Computed values

Within r²SCAN+rVV10, ZnEt2 adsorbed on β-Si3N4(0001) with 6.0 Si-H and 6.0 NH per nm² (0.67 intact molecules per nm²) is found to have a shortest nonbonded Zn···H distance between adsorbate Zn and surface H of 2.26 Å and a largest Zn-C bond length change upon adsorption of 0.014 Å.